Simulation summary

* HfO2 (Pca21), Se on O's site, on the 4a site with 3 Hf + 1 O neighbours at a mean 2.21 Å: DD-RSH-CAM (remark: this charge state isn't settled) r_min(Se–Hf), charge state q = -4 2.46 angstrom, displacement of Se from the lattice site in charge state -4 0.44 angstrom